Computed values

Calculations on H2O adsorbed on a full inhibitor layer of (dimethylamino)trimethylsilane (bound by SiMe3(NMe2) + H* → SiC3H9* + C2H7N; 3.0 per nm²) on hydroxylated monoclinic ZrO2(-111), with 4.5 bridging OH per nm² (1.33 nm² cell, gas at 10 Pa) with transition-state theory on rev-vdW-DF2//r2SCAN+rVV10 (remark: r2SCAN+rVV10 missed its lab check on layers' densities and losses) yield a log10 θeq of the intact molecule at 250 °C, neglecting reactions of -6.2.
Calculations on the reaction N2H4* → NH2NH* + H* on Rh(111) with optB88-vdW//rev-vdW-DF2 (remark: the same calculation in rev-vdW-DF2 missed its lab check) yield a reaction barrier measured from the adsorbed reactant of 0.86 eV and a transition-state energy relative to the gas-phase reactant of -0.66 eV.
Calculations on ClF3 adsorbed on Si(100)-(2×1), with one Cl on each dimer atom (coverage 0.85 per nm², reacted: split into Cl (on Si) and 3 × F (on Si), 3 Cl-F bonds opened) with ωB97M-V//r2SCAN+rVV10 (remark: not checked against measurements; other products may be lower) yield a reactive adsorption energy relative to the gas-phase molecule (negative = exothermic) of -11.20 eV.
Calculations on a C atom (in C2H5; bonded to 3 H and C) of reacted ZnEt2 (split into C2H5Zn (on Al) and C2H5 (on Al)) on clean Al(111) surface (adsorbate coverage of 0.91 per nm²) with RPBE ΔSCF on r2SCAN+rVV10 geometries (remark: not checked against measurements; other products may be lower) yield a shift in carbon 1s binding energy from that of C bonded to 3 H and C in diethylzinc (DEZ) vapor, once the pre-adsorption surface work function is added of -1.95 eV.
With rev-vdW-DF2, we obtain for Zn(Me-amd)(C2H5) adsorbed on Ni(111) (Me-amd: N,N'-dimethylacetamidinate) (remark: some starts fell apart, so it may be short-lived) a minimum adsorbate–surface Zn–Ni distance of 2.39 Å, a minimum adsorbate–surface N–Ni distance of 1.94 Å, a minimum adsorbate–surface C–Ni distance of 1.99 Å, a length of the Zn–C bond in the adsorbed state of 1.98 Å, a longest C-C bond length in the adsorbate of 1.53 Å and a length of the Zn–N bond in the adsorbed state of 2.10 Å.
With transition-state theory with Eckart tunneling on ωB97M-V//ωB97X-D3(BJ), we obtain for the gas-phase oxidative addition RhCl(PF3)2 + N2H4 → Rh(NH2)2Cl(PF3)2 (remark: this method missed its lab check on rates; spin-contaminated; needs a change of spin, so may be far slower; may be far slower at low pressure; the pair may be trapped as a complex) a decadic logarithm of the fraction of reactive collisions for the singlet pathway in the infinite-pressure limit at 100 °C of -14.7, a decadic logarithm of the fraction of reactive collisions for the singlet pathway in the infinite-pressure limit at 200 °C of -12.8, a decadic logarithm of the fraction of reactive collisions for the singlet pathway in the infinite-pressure limit at 300 °C of -11.5 and a decadic logarithm of the fraction of reactive collisions for the singlet pathway in the infinite-pressure limit at 400 °C of -10.5.
Calculations on NO adsorbed on Mo(321) (in-plane cell area 1.11 nm²) with r2SCAN+rVV10//rev-vdW-DF2 (remark: the surface itself rearranges; lies above a mixture of thinner and denser layers in rev-vdW-DF2) yield an average chemisorption or physisorption energy per adsorbate at 14.4 per nm², negative if bound of -2.91 eV.
With r2SCAN-D4//ωB97X-D3(BJ), we obtain for the fragmentation of an isolated RhH(CO) molecule into RhH⁻ and CO upon electron attachment (remark: not checked against measurements) a thermochemical threshold Eth(0 K) of 1.47 eV.
Calculations on HfNiSi in Pnma (r2SCAN structure, axes b < a < c) with DFT-PBEsol yield a Sharvin conductance per unit area through the (111) plane of 0.0776 ×10¹⁵ S/m².
With r2SCAN+rVV10, we obtain for the reaction La-O + HF → La-F + H-O of one molecule with one La-O bond in a-La2O3 (at one 2.48 Å bond picked as typical, with the attacked La bonded to 7 O, and the leaving O to 4 La at angles of 93°, 98° and 103° to the bond, before the molecule comes) (remark: a learned potential made the glass) a q_Bader(attacked La) of 2.07 e and a net atomic charge of the leaving O from Bader analysis of -1.40 e.
Calculations on a GaSe-type GaTe monolayer on a polar α-In2Se3 monolayer (1×1 on 1×1 cells, the polar layer strained to fit, the polar layer's dipole towards GaSe-type GaTe, which lies on its fourfold side) with rev-vdW-DF2 (remark: not checked against measurements) yield an E_VBM − E_vac (top side) of -5.241 eV and a CB edge position vs. top vacuum level of -4.420 eV.
Calculations on the gas-phase dissociative ionization e⁻ + Au(PF3) → Au⁺ + PF3 + 2 e⁻ with r2SCAN-D4//ωB97X-D3(BJ) (remark: not checked against measurements) yield a thermochemical threshold Eth(0 K) of 10.75 eV.
Calculations on the gas-phase reaction NHI2 → NI2 + H with a collision-limit estimate on r2SCAN-D4//PBE0-D3(BJ) (remark: not checked against measurements) yield a log10 of an upper bound on the high-pressure rate constant in s⁻¹ at 200 °C of -19.9, a log10 of an upper bound on the high-pressure rate constant in s⁻¹ at 300 °C of -13.5 and a log10 of an upper bound on the high-pressure rate constant in s⁻¹ at 400 °C of -9.1.
With DFT (r2SCAN), we obtain for a freestanding 1.79-nm-thick (100)-oriented thin film of nickel monosilicide (NiSi) in Pnma (28 atomic layers thick, terminated on each side by Si 0.87 Å above the next Ni plane before relaxation, current in the [010] direction at 300 K) (remark: not checked against measurements) a ballistic conductance normalised to width of 12.7 G₀/nm, a ballistic conductance per unit area of 0.548 ×10¹⁵ S/m², a (G_bal/A)/(G_bal/A)_bulk of 0.967 and a fraction of bulk conductivity at the same constant scattering time of 0.582.
With HSE06 on r2SCAN+rVV10 geometries, we obtain for zb-AlN:Ca,Hf with Ca on 8.33% and Hf on 8.33% of cation sites (σ = 0, single SQS configuration, Al40Ca4Hf4N48) (remark: not checked against measurements) a VBO vs. wurtzite phase, anion-site alignment of 0.08 eV and a CBM offset from the wurtzite phase with alignment at the anions of -0.52 eV.
With scalar-relativistic r2SCAN, we obtain for a free pair of neutral tin and hafnium atoms (in the lowest electronic state located) an energy gap between the two lowest electronic configurations found at 1.6 Å of 0.11 eV, an energy gap between the two lowest electronic configurations found at 1.8 Å of 0.48 eV, an energy gap between the two lowest electronic configurations found at 2 Å of 0.61 eV, an energy gap between the two lowest electronic configurations found at 2.2 Å of 0.37 eV and an energy gap between the two lowest electronic configurations found at 2.4 Å of 0.03 eV.
Calculations on Mo at the (10-12)[1-210] symmetric tilt grain boundary in hcp Ru (solute in place of Ru, solute density per area 1.46 nm⁻²) with PBEsol + Landauer transport (remark: the same calculation in r2SCAN missed its lab check on pure metals' clean boundaries; may not be converged) yield an added area-specific resistance vs. the undoped boundary of 0.002 fΩ m², a RA product of 0.546 fΩ m², a ⟨R⟩, average electron reflection probability of 48.6 % and a Landauer conductance per unit area of 0.8908 ×10¹⁵ S/m².
Calculations on a Ga atom (bonded to 4 O at 1.83 to 1.86 Å) in amorphous In-Ga-Zn-O (In:Ga:Zn = 2:2:1) (melt-quench model no. 1, without defects) with LAK on r2SCAN geometries (remark: such values missed their lab check; a learned potential made the glass) yield a nuclear quadrupole coupling constant C_Q of ⁷¹Ga of -13.3 MHz.
Calculations on gaseous CuCp(C2Me2) (name: (2-butyne)(cyclopentadienyl)copper) with ωB97M-V//ωB97X-D3(BJ) (remark: not checked against measurements; the ion is at best metastable; a dipole-bound anion wouldn't show in this basis) yield an AEA of -0.06 eV.
With PBE0-D3(BJ) on r2SCAN+rVV10 geometries, we obtain for one NO molecule in a-Si4O5N2 (bottleneck of one simulation box, ring composition Si8N3O5, nearest atom of the unperturbed glass 1.97 Å from the center, minimum guest–host separation r(O···O) = 2.41 Å) (remark: not checked against measurements; a learned potential made the glass; the search can miss sites where the gas takes an electron or reacts) a permeation barrier (highest point on the lowest-barrier path through the glass, relative to the free gas) of 0.83 eV.
With rev-vdW-DF2, we obtain for monolayer α-In2Se3 (tetrahedral side up) sliding over monolayer α-In2Se3 (tetrahedral side down) from the AbBcA BaCcB to the AbBcA CbAaC configuration (ε_biaxial = +4%, registry given bottom first, anions in caps) (remark: not checked against measurements) an a (constrained to the lattice constant of an identically strained monolayer) of 4.219 Å, a 2D elastic tensor component C11 of one layer of 49.0 N/m and a 2D elastic tensor component C12 of one layer of 18.3 N/m.
Calculations on thermal TiAl ALD on the Al-terminated (110) face of γ-TiAl with TiF4 as the first reactant, AlCl3 as the second and H2 as the third (doses: 10 Pa for 2 s then 100 Pa for 10 s then 100 Pa for 10 s, with 5 s purges) with a mean-field microkinetic model on r2SCAN+rVV10//rev-vdW-DF2 (worse than guessing on published processes) (remark: this model missed its lab check; saturation is unsure, as dense layers rebuild the surface; the slab's lower magnetic state isn't used; no growth of TiAl, with solid Ti7Cl16 favoured; that may be false, as this functional puts deposition too far uphill) yield a net number of Al atoms deposited per unit area per cycle at 100 °C of 0.00 atoms/nm² and a net number of Ti atoms deposited per unit area per cycle at 100 °C of 0.00 atoms/nm².
Calculations on a Si atom (bonded to 2 O at 1.64 to 1.65 Å and 2 Si at 2.36 Å; 5.6 Å from the defect's centre; 0.7 Å into the Si0.75Ge0.25 from the interface) at interstitial H (charge -1; 0.2 Å into the amorphous SiO2 from the interface) in a stack of SiO2 on Si0.75Ge0.25(001) strained to Si with PBEsol ΔSCF on HSE06 geometries (remark: atoms' shifts narrowly missed their lab check; one small model of the interface; the alloy is an ordered stand-in; the frozen core made Si's shifts 12% too large in test molecules) yield a Si 2p CLS vs. the mean BE in the defect-free Si0.75Ge0.25 interior of 1.56 eV, a ΔE_init(Si 2p) relative to the mean binding energy inside defect-free Si0.75Ge0.25 of 0.86 eV and a core-hole relaxation part of the Si 2p chemical shift with respect to the mean line inside the defect-free Si0.75Ge0.25 of 0.70 eV.
Calculations on Ta on Al's site in wurtzite AlN in P63mc (neutral, 2 unpaired electrons, 1e20 defects/cm³, averaged over directions) with r2SCAN + T-matrix and Boltzmann transport (remark: this method missed its lab check; leaves out scattering by the defect's spin or reorientation) yield a κL at 200 K of 129 W m⁻¹ K⁻¹, a κL at 400 K of 86.9 W m⁻¹ K⁻¹ and a κL at 600 K of 65.5 W m⁻¹ K⁻¹.